Task: estimate the DFT (r2SCAN) result for orthorhombic TaTiCo6 intermetallic [No. 65] (remark: doubtful).
Answer: mean atomic volume 12.0 Å^3/atom